Computed values

InZnPdMg (space group Pmmm)
functional: DFT (r2SCAN)
first-neighbor distance r(Mg–Pd): 2.82 Å
first-neighbor distance r(Zn–In): 2.82 Å

SnFe3Ge (space group R-3m)
functional: DFT (r2SCAN)
closest Fe–Fe contact distance: 2.50 Å
first-neighbor distance r(Fe–Ge): 2.55 Å
first-neighbor distance r(Fe–Sn): 2.72 Å